DD-PBE0 on HSE06 geometries run on monoclinic ZrO2, vacancy–chlorine defect pair (V_O–Cl_O), charge -2, spin 1/2, on the O site with 4 Zr at a mean 2.21 Å and the O site with 3 Zr at a mean 2.09 Å, about C1 symmetry, nucleus: Zr with 7 O at 2.05 to 2.40 Å, 5.65 Å from the atom with the most spin (remark: not checked against measurements) finished: quadrupole coupling eQVzz/h of ⁹¹Zr = 23.2 MHz